| Crystal | Space group | System | Method | Remark | Result |
|---|---|---|---|---|---|
| clean (111) surface of platinum | - | C atom (in C2H5Al; bonded to 2 H, C and Al) of reacted AlEt3 (split into C2H5Al (on Pt) and 2 × C2H5 (on Pt)), surface concentration Γ = 0.94 nm⁻² | r2SCAN on r2SCAN+rVV10 geometries | other products may be lower | ground-state q$_{Bader}$(C) -0.70 e; QTAIM charge of C in the presence of the core hole, including the hole's charge -1.32 e; core-hole-induced increase in the adsorbate's Bader electron count (overestimates CT) 0.60 |
| elementary step CH$_{3}$CH* → CH$_{3}$* + CH* on CoSi$_{2}$(110) with mixed Co/Si termination | - | - | r2SCAN+rVV10//rev-vdW-DF2 | not checked against measurements | surface reaction energy ΔE, each adsorbate in its own cell 0.06 eV |
| Si-terminated HfSi(210) slab with SiH$_{3}$SiHSiH$_{3}$ adsorbed (bulk axes b < c < a) | - | - | RPBE//rev-vdW-DF2 | the same calculation in rev-vdW-DF2 missed its lab check | formation energy with SiH$_{4}$(g) and H$_{2}$(g) as reference states -0.80 eV |
| a-InGaZnO$_{4}$ | - | In atom (bonded to 5 O; to 6 O without the defect; 2.57 Å from the defect) at interstitial H (charge +1; as a hydroxyl; nearest metals Zn at 2.6 Å, In at 2.6 Å, Ga at 2.6 Å, In at 2.7 Å and Zn at 2.8 Å) | HSE06 on r2SCAN geometries | such values missed their lab check, which had only other elements; a learned potential made the glass; includes a lasting rearrangement of the glass | ¹¹⁵In C_Q -243 MHz |
| short-circuited Mo(110)/Pca2_1-ZrO$_{2}$(001)/Mo(110) heterostructure | - | 8 cation planes thick, bcc Mo strained to fit the film, abrupt single-domain model, polarization counted from cubic fluorite, polarized from bottom to top, with one O moved from the film's outermost layer into the electrode at the top interface, one per 80 Å², neutral cell | PBEsol on r2SCAN+rVV10 geometries | the same calculation in r2SCAN+rVV10 missed its lab check | energy with that O displaced into the electrode, relative to leaving it in place 2.21 eV |
| Ga on Al's site near the interface of Al2O3 on cation-terminated In0.5Ga0.5As(001) | - | 3.3 Å into the amorphous Al2O3 from interface 2, the lower cation-terminated (001) face of In0.5Ga0.5As against Al2O3, at a site bonded to 5 O | HSE06 | one site in one model | integrated spin density in charge state 0 0.00 μ_B; nearest-neighbor distance of the Ga atom, to O, charge state 0 1.786 Å; atomic charge of Ga in the intrinsic atomic orbital basis, charge state 0 1.13 e |
| aqueous H$_{3}$PO$_{4}$ etching step breaking the Si-O bond of Si(CH$_{2}$Cl)(CH$_{3}$)$_{2}$-OSiH$_{3}$ (silylated oxide or low-k film cluster model) | - | adduct-free direct pathway, 1 M etchant, 3 added explicit waters | ωB97M-V/SMD//B3LYP-D4 | this method missed its lab check; the change with temperature is unreliable | Gibbs free energy of activation ΔG‡ at 80 °C for the greatest climb from the reactants or any previously reached minimum 114.7 kJ/mol; per-bond log10 TST rate (rate in s⁻¹) for 1 M etchant at T = 80 °C -4.1; Gibbs free energy of activation ΔG‡ at 160 °C for the greatest climb from the reactants or any previously reached minimum 131.6 kJ/mol; per-bond log10 TST rate (rate in s⁻¹) for 1 M etchant at T = 160 °C -2.9 |
| wurtzite GaN | P63mc | interstitial Na, charge +1, no free-carrier scattering, 1e20 defects/cm³, averaged over directions | PBEsol (partly with r2SCAN force constants) + T-matrix and Boltzmann transport | the same calculation in r2SCAN missed its lab check on dopants that give free carriers; the defect's scattering is probably a little low | κ$_{lat}$ at room temperature with boundary scattering (L = 20 nm) 15.1 W/mK; κ$_{lat}$ at room temperature with boundary scattering (L = 100 nm) 32.9 W/mK; κ$_{lat}$ at room temperature with boundary scattering (L = 1000 nm) 70.5 W/mK |
| amorphous In-Ga-Zn oxide (In:Ga:Zn = 1:2:1) | - | In atom (bonded to 5 O at 2.05 to 2.46 Å), defect-free, quenched sample 5 | LAK on r2SCAN geometries | such values missed their lab check, which had only other elements; a learned potential made the glass | ¹¹⁵In C_Q 328 MHz |
| α-Al$_{2}$O$_{3}$ | R$\bar{3}$c | substitutional As on the O site, overall spin moment 0 μB when the defect charge is +1, 1 μB when it is 0 | DD-r2SCAN + one-dimensional multiphonon theory with HSE06 coupling | a lower electronic state was found; one vibration describes it poorly; other routes probably dominate; depends on where the coupling is taken; such values missed their lab check badly, and real capture can be far faster | direct multiphonon electron capture cross-section at room temperature, charge state +1 6e-24 cm² |
| amorphous As2Se3 | - | one NH3 molecule, at one cell's lowest site, centred 2.76 Å from the nearest atom of the undisturbed glass, closest contact N to As 2.42 Å, at rest | r2SCAN+rVV10 | a learned potential made the glass | 7th highest harmonic frequency of the guest (host atoms fixed) 530 1/cm; 8th highest harmonic frequency of the guest (host atoms fixed) 490 1/cm; 9th highest harmonic frequency of the guest (host atoms fixed) 230 1/cm; 10th highest harmonic frequency of the guest (host atoms fixed) 150 1/cm; 11th highest harmonic frequency of the guest (host atoms fixed) 140 1/cm; 12th highest harmonic frequency of the guest (host atoms fixed) 90 1/cm |
| gaseous CH3OO | - | name: methylperoxyl radical | binary-encounter-Bethe (BEB) theory on G0W0 levels//ωB97X-D3(BJ) | not checked against measurements | electron-impact ionization rate constant (Maxwellian EEDF, T$_{e}$ = 2 eV) 6.3e-17 m³/s; electron-impact ionization rate constant (Maxwellian EEDF, T$_{e}$ = 3 eV) 6.4e-16 m³/s; electron-impact ionization rate constant (Maxwellian EEDF, T$_{e}$ = 5 eV) 5.2e-15 m³/s; electron-impact ionization rate constant (Maxwellian EEDF, T$_{e}$ = 10 eV) 3.3e-14 m³/s |
| cubic GaAs | - | substitutional Re on the Ga site, charge 0, atom: Ga with 4 As at 2.45 to 2.48 Å, 4.0 Å from the defect | PBEsol ΔSCF on r2SCAN geometries | such values missed their lab check, which had only other elements; one k-point can split like atoms by about 0.3 eV | Ga 2p core-level binding energy shift from the defect-free crystal -0.13 eV |
| gas-phase TS for protolytic formation of Hf(CH$_{3}$CH$_{2}$O)Cl$_{3}$ from HfCl$_{4}$ and CH$_{3}$CH$_{2}$OH with release of HCl | - | on the singlet potential energy surface | ωB97X-D3(BJ) | - | length of the breaking Hf–Cl bond 2.77 Å; breaking-bond Hf-Cl MBO 0.39; length of the breaking H–O bond 1.44 Å; breaking-bond H-O MBO 0.19; bond-forming Hf···O distance 2.00 Å; Mayer bond order of the forming Hf-O bond 0.85 |
| reaction HF + Si(OH)$_{2}$(CH$_{2}$OH)(OSiH$_{3}$) → SiF(OH)$_{2}$(CH$_{2}$OH) + SiH$_{3}$(OH) in aqueous solution | - | undissociated solutes at 1 mol L⁻¹ in pure water, no explicit solvent molecules | ωB97M-V/C-PCM//B3LYP-D4 | checked against only a few measurements | change in Gibbs energy on reaction at 25 °C -28.1 kJ/mol |
| bilayer of a-HfO$_{2}$ on top of a-InGaZn$_{4}$O$_{7}$ | - | O vacancy (charge +2; 2.0 Å into the amorphous InGaZn4O7 from the interface; nearest its centre are O at 0.8 Å, Ga at 1.8 Å and Zn at 2.1 Å) in a stack | PBEsol on HSE06 geometries | atoms' shifts narrowly missed their lab check; one small model of the interface; includes a wider rearrangement of the stack; atoms move off their sites | change in O 1s binding energy on introducing the defect (initial-state model, 2-atom average at 3.4 Å from the defect centre) 0.29 eV; change in initial-state O 1s binding energy caused by the defect at one atom 3.5 Å from its centre 1.12 eV; change in initial-state O 1s binding energy caused by the defect at one atom 3.7 Å from its centre -0.38 eV |
| GeAsSe | Pnna | interstitial O | r2SCAN+rVV10 | the guest may have taken a host atom's site | nearest-neighbor O-Ge distance (charge state +2) 1.81 Å |
| reactant complex of the gas-phase abstraction Rh(EtCp)(CO)2 + OH → Rh(cyclo[C(CHCH3)CHCHCHCH])(CO)2 + H2O | - | multiplicity = 2 | ωB97X-D3(BJ) | - | ΔS with respect to the free reactants at 298 K and 1 bar -134.7 J/(mol K); r(Rh–O) for the extra bond linking the two reactants 2.31 Å; MBO of the extra Rh–O bond between the two reactants 0.60; sum of Hirshfeld charges on the atoms of the first reactant 0.34 e; net spin population on the first reactant fragment 0.64 |
| monoclinic HfO$_{2}$ | P2$_{1}$/c | substitutional S on the O site next to substitutional Ti on the Hf site, charge -2, spin 1, on the O site with 3 Hf at a mean 2.08 Å, about C1 symmetry, nucleus: Ti with 6 O at 2.16 to 2.31 Å and 1 S at 2.33 Å, part of the defect and with the most spin | HSE06 | - | Voronoi atomic spin population ρ 1.574 electrons; s contribution to the site's PAW-sphere spin magnetisation 0.009 electrons; p-orbital spin population in the atom's PAW sphere 0.013 electrons; integrated d spin density inside the atomic PAW sphere 1.465 electrons |
| La$_{2}$O$_{3}$(0001) (hexagonal, hydroxylated, 10.0 OH/nm²) | - | C atom (in C4H12HfN2; bonded to 3 H and N; one of 4 alike) of the adsorbed product of the step O-H* + O-Hf(NMe2)3* → (O)2Hf(NMe2)2* + HNMe2 (earlier: Hf(NMe2)4 binds at O-H and loses NMe2 as HNMe2), surface concentration Γ = 0.83 nm⁻² | r2SCAN ΔSCF on r2SCAN+rVV10 geometries | not checked against measurements; one of several forms of this termination; the surface is metastable, as it has a lower form; the product may have lower forms; a little less sure, as it converged slowly | carbon 1s core-electron binding-energy shift relative to C bonded to 3 H and N in gaseous Hf(NMe2)4, averaged over 8 such atoms -1.59 eV; final-state (screening) contribution to the C 1s core-level shift relative to C bonded to 3 H and N in gaseous Hf(NMe2)4, a mean over 8 such atoms -0.73 eV |
| Cu$_{2}$O | Pn$\bar{3}$m | substitutional Zn on the Cu site next to a H interstitial defect, most stable configuration of each charge state | HSE06 | the supercell may bias an open shell's anisotropy; not checked against measurements | min. slope of formation energy vs. (001) biaxial tensile strain across orientational variants of the defect, q = -1, E$_{F}$ = VBM -38 meV/%; upper bound over defect orientations of the formation energy change per unit tensile biaxial strain in the (001) plane, charge -1, Fermi level at VBM 27 meV/%; strain sensitivity of the defect formation energy under [110] uniaxial tensile stress, signed minimum over orientations (q = -1, Fermi level at VBM) -33 meV/%; max. dE_f/dε over orientations (uniaxial stress ∥ [110], tensile ε > 0, q = -1, E$_{F}$ = E$_{VBM}$) 31 meV/% |
| rutile SnO$_{2}$ | - | substitutional Ag on the Sn site, charge -1, spin 1, about D2h symmetry, nucleus: Sn with 6 O at 2.02 to 2.08 Å, 3.71 Å from the atom with the most spin, mean of 4 alike | DD-PBE0 on HSE06 geometries | - | Voronoi atomic spin population ρ 0.001 electrons |
| dissociation of adsorbed CH$_{3}$OH to adsorbed CH$_{3}$O and H on Ir(211) with 1.6 preadsorbed acetylacetonate ligands per nm² | - | 1.82 nm² cell, acac: acetylacetonate | harmonic transition-state theory on r2SCAN+rVV10//rev-vdW-DF2 | the same calculation in rev-vdW-DF2 missed its lab check on clean surfaces' barriers; the layer has a lower arrangement that the search missed; the barrier may be too high, as the path starts above the reactants' lowest state; the search may have missed a lower arrangement of the layer | lg(k$_{fwd}$/s⁻¹) at 200 °C 4.5; lg(k$_{fwd}$/s⁻¹) at 300 °C 6.1; lg(k$_{fwd}$/s⁻¹) at 400 °C 7.2; log10 k$_{b}$ (s⁻¹ per site, unit coverages) at 300 °C 0.0 |
| gaseous Te(NH2)(OtBu)⁻ | - | doublet, anion of: amido(tert-butoxo)tellurium | ωB97X-D3(BJ) | - | zero-point energy E$_{ZP}$ 4.050 eV |